DFT results

Calculations on IrNi2Hf [P4/mmm] with r²SCAN yield a calculated E_gap with SO coupling of 0.00 eV.